Calculated properties

tetragonal Cu9Ga4Li2NiS16 in I-42m by DFT (r2SCAN) => site magnetic moment (max.) 1.16 Bohr magnetons, Js 0.05 T, magnitude of the spin polarization at the Fermi level 10 %, energy of the lowest non-ferromagnetic order relative to the ferromagnetic state 6 meV per magnetic atom
Sc2BeSi3 in P6/mmm by r²SCAN+rVV10 => ρ 3.25 g/cm³, E_compound − E_competing phases 39 meV/atom, atomization energy per atom 5.06 eV atom⁻¹, DOS at EF 0.17 per eV per atom
orthorhombic PdO2 (palladium(IV) oxide) in Pnma, (1 2 0) face by r²SCAN+rVV10 => E_surf 1.52 J m⁻²
tetragonal Ti3W2Zn in P4/mmm by DFT (r2SCAN) => K0 160 GPa
ThReCo in Imma, (103) surface by DFT (r2SCAN) => E_surf 1.87 J m⁻²
hexagonal C2Re3W in P-6m2 by DFT (r2SCAN) => atomic volume 11.7 A^3/atom
hexagonal B2MgNi3 in P6222 by DFT (r2SCAN) => intrinsic resistivity at 300 K 33.6 uOhm cm
orthorhombic S5SeTi3 in Pmn21 by r²SCAN+rVV10 => atomic volume 19.7 A^3/atom
trigonal Be2CrCuO4 in P-3m1 by r²SCAN+U => atomic volume 8.7 A^3/atom
rhombohedral Hf2SiV3 in R-3m by DFT (r2SCAN) => site magnetic moment (max.) 1.29 Bohr magnetons, Js 0.00 T, magnitude of the spin polarization at the Fermi level 0.00 %, energy of the lowest non-ferromagnetic order relative to the ferromagnetic state -31 meV per magnetic atom
NiRh2ZrO6 in R3 by DFT (r2SCAN) => ρ 6.84 g/cm³, E_compound − E_competing phases 85 meV/atom, atomization energy per atom 5.54 eV atom⁻¹
tetragonal TeZnZr in P4/nmm by r²SCAN+rVV10 => net magnetic moment μ 0.13 μB per atom
CuAu-ordered Ga0.5Al0.5N in P-4m2 by hybrid DFT (HSE06) => E_f -1.02 eV atom⁻¹
BiGaSb2O8 in C2/c by DFT (r2SCAN) => shear modulus μ 85 GPa, elastic modulus (E) 213 GPa
cubic ordered Hg0.25Cd0.75 in Pm-3m by DFT (r2SCAN) => atomic volume 22.0 A^3/atom
Zr2Al5Si in C2/m by DFT (r2SCAN) => shear modulus μ 97 GPa, elastic modulus (E) 226 GPa
tetragonal As4CsFe4Y in P4/mmm by DFT (r2SCAN) => site magnetic moment (max.) 2.73 Bohr magnetons, Js 0.00 T, magnitude of the spin polarization at the Fermi level 0.00 %, energy of the lowest non-ferromagnetic order relative to the ferromagnetic state -94 meV per magnetic atom
rhombohedral BC3PSi3 in R3m by HSE06 with spin-orbit coupling where it matters, at 300 K => hole density-of-states effective mass (HSE06) 1.29 m_e
trigonal GaLaPr4 in P-3m1 by DFT (PBEsol) (remark: 4f moments left out) => net magnetic moment μ 0.00 μB per atom
orthorhombic Al2MgTe4 in Amm2 by r²SCAN+rVV10, harmonic => r2SCAN frequency of the lowest optical mode at Γ (negative values denote imaginary frequencies) 38 cm-1, highest zone-centre mode frequency from r²SCAN, neglecting LO–TO splitting 392 cm-1, ω_min at cell-doubling q-points (r2SCAN, negative if imaginary) 26 cm-1, wavenumber of the largest imaginary mode at the r²SCAN level (written as negative, 0 if absent) 0 cm-1, highest lattice vibrational frequency from the r2SCAN meta-GGA 399 cm-1, centre of gravity of the r²SCAN vibrational density of states 167 cm-1
tetragonal Mo2Si (1 0 1) in I4/mcm by DFT (r2SCAN) => E_surf 2.46 J m⁻²
Li3TaSb8O16 in C222 by r²SCAN+rVV10 => ρ 5.74 g/cm³, E_compound − E_competing phases 23 meV/atom, atomization energy per atom 4.69 eV atom⁻¹
rhombohedral Bi2SiTe4 in R-3m by hybrid DFT (HSE06) => computed Eg^dir 0.97 eV
CaAl3 in R-3m, (01-18) surface by DFT (r2SCAN) => work function φ 3.81 eV